DFT results

DD-RSH-CAM gives Ta on Sb's site in orthorhombic Sb2Se3 (space group Pnma) (on the 4c site with 5 Se neighbours at a mean 2.84 Å) (remark: this charge state isn't settled) a d_NN(Ta–Se) at q = +2 of 2.34 Å, a Ta displacement from the ideal lattice site, charge state +2 of 0.63 Å, a d_NN(Ta–Se) at q = +1 of 2.56 Å, a Ta displacement from the ideal lattice site, charge state +1 of 0.30 Å, a d_NN(Ta–Se) at q = -2 of 2.35 Å and a Ta displacement from the ideal lattice site, charge state -2 of 0.69 Å.